At the r2SCAN+D3(BJ) level, monoclinic C18H10Cl2N2O4 (space group P2_1/c) (at 1.5 GPa) shows a computed energy gap of 0.00 eV.
According to HSE, rhombohedral Mg2S5Se2Sn5 (space group R3m) (-0.8% biaxial strain in the (10-10) plane) has a computed energy gap of 0.00 eV.